Computed values

We ran r2SCAN+SOC on PbCaF<sub>4</sub> (space group P4/mmm, No. 123) and found that its energy of mixing from CaF2 and PbF2 in the Fm-3m structure is 20.48 meV/atom.